DFT results

With DD-RSH-CAM, we obtain for Li on Sb's site in BiSbTe3 (P2/m) (an ordered alloy) a nearest-neighbor Li-Te distance (charge state -2) of 2.90 Å and a Li dopant offset from the lattice site at q = -2 of 0.09 Å.